Calculated properties

r2SCAN+rVV10 gives an F atom (bonded to Xe, and to Hf of the surface) of intact adsorbed XeF2 on amorphous HfO2 with 6.7 F per nm² (coverage 0.84 per nm²) (remark: one small patch, and a learned potential made the glass; the surface is metastable, as it has a lower form; at best metastable, as a reacted form is lower) a bond length F-Xe of 2.10 Å, a bond length F-Hf (to the surface) of 2.19 Å and a height above the adsorbate-free surface's top heavy atom of -0.5 Å.